First-principles data

With r2SCAN+U, we obtain for F7FeMgNa2 weberite a first-neighbor distance r(Mg–F) of 1.92 Å, a first-neighbor distance r(Fe–F) of 1.93 Å and a first-neighbor distance r(Na–F) of 2.21 Å.
Calculations on C6H16Br6N4O4Re [P-1] with r2SCAN+rVV10 yield a first-neighbor distance r(H–O) of 0.97 Å, a first-neighbor distance r(N–H) of 1.03 Å, a first-neighbor distance r(H–C) of 1.08 Å, a first-neighbor distance r(N–C) of 1.34 Å, a first-neighbor distance r(H–Br) of 2.40 Å and a first-neighbor distance r(Re–Br) of 2.52 Å.
With r2SCAN, we obtain for tetragonal Ca2Rh4Sb3Sc [P-4m2, No. 115] a first-neighbor distance r(Rh–Sb) of 2.56 Å, a first-neighbor distance r(Sc–Rh) of 2.67 Å and a first-neighbor distance r(Ca–Sb) of 3.28 Å.
With r2SCAN+rVV10, we obtain for orthorhombic MnRaS2 [Cmcm, No. 63] a first-neighbor distance r(Mn–S) of 2.35 Å and a first-neighbor distance r(Ra–S) of 3.28 Å.